| compound | system | theory | remark | apparent barrier (transition state vs. separated reactants) [eV] | reaction barrier from the adsorbed state [eV] | reaction energy from the separated reactants to the adsorbed products [eV] | overall energy change of reaction from isolated reactants to isolated products [eV] |
|---|---|---|---|---|---|---|---|
| SiOCH, modeled as methylated amorphous SiO<sub>2</sub> with 2.8 Si-CH<sub>3</sub> and 1.4 OH per nm² | reaction O-H* + Ta(NtBu)(NMe2)3 → O-Ta(NtBu)(NMe2)2* + HNMe2 (Ta(NtBu)(NMe2)3 = (tert-butylimido)tris(dimethylamido)tantalum) at a full inhibitor layer of (dimethylamino)trimethylsilane (bound by SiMe3(NMe2) + H* → SiC3H9* + C2H7N; 0.7 per nm²), 1.45 nm² cell | HSE06-D3(BJ)//r2SCAN+rVV10 | not checked against measurements; one patch of a glass that a learned potential made; the slab may have a lower form | -0.40 | 0.69 | -1.39 | -0.93 |